First-principles data

Formula & Case & Method & Remark & Result \\
\hline
a free-standing (100) film of 5 cation layers cut from tetragonal (P42/nmc) HfO2 & indexed on a 3.6 × 3.6 × 5.2 Å cell, bare & r2SCAN on r2SCAN+rVV10 geometries & not checked against measurements & surface energy γ (mean of both faces) 1.73 J m-2; E − E(bulk monoclinic P21/c) 941.8 meV per cation; polymorph energy of the bulk from which the slab was cut, measured from the monoclinic (P21/c) bulk 147.5 meV per cation; magnitude of the vacuum-level step across the film 0.00 eV \\
polar o-phase (Pca21) ZrO$_2$ (111) film with 5 layers of metal ions and vacuum on both sides & polar along c, each face carrying 1 H$_2$O per 46 Å² cell, with 1 H⁺ fewer on the positive face and 1 more on the negative face & PBEsol on r2SCAN+rVV10 geometries & not checked against measurements & surface energy γ (mean of both faces, relative to the crystal and free H2O at 0 K) 0.71 J m-2; energy with respect to the bulk monoclinic (P21/c) phase and isolated H$_2$O at 0 K 254.6 meV per cation; polymorph energy of the bulk from which the slab was cut, measured from the monoclinic (P21/c) bulk 52.3 meV per cation; total adsorption energy E$_{ads}$ of H$_2$O per cell, referenced to the clean film (negative = exothermic) -3.328 eV \\
polar o-phase (Pca21) Hf$_{0.5}$Zr$_{0.5}$O$_2$ (110) film with 12 layers of metal ions and vacuum on both sides & polar axis along c, alternating Hf and Zr planes, clean surfaces & PBEsol on r2SCAN+rVV10 geometries & not checked against measurements & surface energy γ (mean of both faces) 1.59 J m-2; E − E(bulk monoclinic P21/c) 361.0 meV per cation; polymorph energy of the bulk from which the slab was cut, measured from the monoclinic (P21/c) bulk 55.8 meV per cation; magnitude of the vacuum-level step across the film 0.01 eV \\